DFT results

Q: What does rVV10 give for VPt3S3Se5 (space group P3m1)?
A: The enthalpy of formation is -0.44 eV atom⁻¹.

Task: estimate the r2SCAN meta-GGA result for orthorhombic BiFeO3 (P = 6 GPa) (remark: not the ground state).
Answer: d_max from Fe to its first coordination shell 2.029 angstrom and relative volume variation -3.072 %

Task: estimate the DFT (PBEsol) result for ZnAsP (space group C2).
Answer: crystallographic density Dx 4.795 g/cm3, average distance from each atom to its closest neighbor 2.366 angstrom, unit-cell edge length a 8.032 angstrom, b-axis length 5.524 angstrom, unit cell dimension c 5.824 angstrom and interaxial angle β in the conventional cell 113.3 degrees

Task: estimate the DFT (PBEsol) result for Eu2 Ni3 (space group #164).
Answer: N(E) within ~0.2 eV of EF 2.902 states/eV per atom, spin polarization around the Fermi energy 78.76 %, modulus of rigidity (Hill average) 21.00 GPa, polycrystalline Young's modulus (Hill) 53.43 GPa, stiffness matrix element C11 128.8 GPa and stiffness matrix element C12 45.19 GPa

Task: estimate the DFT (PBEsol) result for La4PtO8 (space group Cmmm) (at 6 GPa).
Answer: cell volume per atom 13.5 Å3/atom

Q: What does r2SCAN meta-GGA give for Cd4 Hg1 S4 Te1 (space group #8)?
A: The unit-cell edge length a is 14.13 angstrom, the b-axis length is 4.274 angstrom, the unit cell dimension c is 10.43 angstrom, the crystallographic density Dx is 5.510 g/cm3, the average distance from each atom to its closest neighbor is 2.581 angstrom and the interaxial angle β in the conventional cell is 119.9 degrees.

Q: What does HSE06 hybrid DFT give for Al1 Sn1 V4 (space group #97) (fixed Ta4AlSn cell)?
A: The stiffness matrix element C33 is 186.2 GPa, the stiffness matrix element C44 is 63.27 GPa, the ν_VRH is 0.176, the polycrystalline longitudinal sound velocity is 4.786 km s⁻¹, the transverse elastic wave velocity in the polycrystal is 3.001 km s⁻¹ and the Debye temperature ΘD from the average sound velocity is 374.3 K.

Task: estimate the DFT (PBEsol) result for Sb2 Sr1 Zr1 (space group #166).
Answer: N(E) within ~0.2 eV of EF 0.246 states/eV per atom and Fermi-surface average of vF 5.974 10⁵ m/s